Simulation summary

Compound & Space group & Theory & Bulk resistivity times mean free path along the axis where the product is largest [×10⁻¹⁶ Ω m²] & Spin polarization of the current [%] \\
\hline
AmMoN3 & C2/c & DFT (r2SCAN) & 135 & 100 \\